DFT results

Q: What does DFT (r2SCAN) give for rhombohedral Mg$_{4}$PdAgAu$_{2}$ (space group R$\bar{3}$m)?
A: The formation energy is -0.55 eV/atom.

Task: estimate the r²SCAN+SOC result for orthorhombic K$_{2}$AgTaS$_{4}$ (space group Fddd).
Answer: valence spin splitting 0.00 meV, valence spin splitting coefficient α 0.00 eV Å, conduction spin splitting 0.00 meV and conduction spin splitting coefficient α 0.00 eV Å

Q: What does r²SCAN+rVV10 give for Tl8NpS6 (space group R-3)?
A: The electron density of states mass is 4.0 m_e, the effective density of conduction states at 300 K is 2e+20 per cm³, the distance to the next conduction band of its spin is 0.00 eV, the hole mass is 1.6 m_e, the hole density of states mass is 3.4 m_e and the effective density of valence states at 300 K is 1.6e+20 per cm³.

Task: estimate the DFT (r2SCAN) result for hexagonal Zr$_{3}$Ru$_{3}$Ge$_{2}$B (space group P$\bar{6}$2m).
Answer: nearest neighbours (Ru–B) 2.34 Å, nearest neighbours (Zr–B) 2.62 Å and nearest neighbours (Ru–Ge) 2.67 Å